otherwise H-covered Ge(110), gain peak (mostly the symmetric Si-H stretch of SiH3 bonded to Ge) in the infrared difference spectrum (after less before, reacting groups only, field normal to the surface, 20 cm-1 line width) of the step SiH4(g) → SiH3* + H* (at two bonded surface atoms (bare Ge and bare Ge)), 1.4 nm² cell | r2SCAN+rVV10 (remark: not checked against measurements; this method's intensities are noisy on Si and Ge, and weak ones by twofold or more; the product may have lower forms) | IR intensity gain per cell, expressed as a single line of equal peak height 30 km/mol
pentatitanium trisilicide [#193], gold diffusion via vacancies, on the Ti sublattice, in a pair with one Ti vacancy | RPBE on r2SCAN geometries (remark: the same calculation in r2SCAN missed its lab check) | extrinsic diffusion activation energy (fixed vacancy concentration) 2.23 eV